amorphous InGaZnO4 (cooled at 270 K/ps), O atom (bonded to 3 In and 1 Zn; 2.92 Å from the defect) at an O vacancy (charge 0; the missing O was bonded to 2 In and 2 Zn; nearest metals In at 1.4 Å, Zn at 2.0 Å, Zn at 2.0 Å, Zn at 3.3 Å and Ga at 3.3 Å)
functional: HSE06 on r²SCAN geometries
remark: such values missed their lab check; a learned potential made the glass; the structure isn't a minimum in HSE06; includes a lasting rearrangement of the glass
¹⁷O quadrupole coupling constant (C_Q): -2.91 MHz

methylated a-SiO2 (SiOCH model) with 2.8 Si-CH3 and 1.4 OH per nm², reaction O-H* + AlH3(NMe3) → O-AlH2(NMe3)* + H2 (AlH3(NMe3) = trihydrido(trimethylamine)aluminium), 1.45 nm² surface unit cell, gas-phase pressure of 10 Pa
functional: transition-state theory on ωB97M-V//r²SCAN+rVV10
remark: r2SCAN+rVV10 missed its lab check on sticking probabilities; one patch of a glass that a learned potential made; the slab may have a lower form
base-10 logarithm of the per-site net rate in s⁻¹ at 150 °C, assuming no competing reactions: 1.7
base-10 logarithm of the per-site net rate in s⁻¹ at 250 °C, assuming no competing reactions: 1.2
base-10 logarithm of the per-site net rate in s⁻¹ at 350 °C, assuming no competing reactions: 1.0
base-10 logarithm of the per-site net rate in s⁻¹ at 450 °C, assuming no competing reactions: 0.8